Compound, System, Method, Remark, "Core-level Al 2p3/2 binding energy (from the vacuum level of the adsorbate-free surface, calibrated to one measured line) [eV]"
amorphous Al2O3 with 7.2 F atoms/nm², "surface Al atom (bonded to F and 2 O, and to F of the adsorbate; 1.0 Å below the adsorbate-free surface's top heavy atom) beside intact adsorbed WF6, coverage 0.90 per nm²", r²SCAN ΔSCF on r²SCAN+rVV10 geometries, "its lab check passed, but had no case like this; one small patch, and a learned potential made the glass; the surface is metastable, as it has a lower form; its calibration, in a metal, may not carry over; a bond of the surface opens", 81.29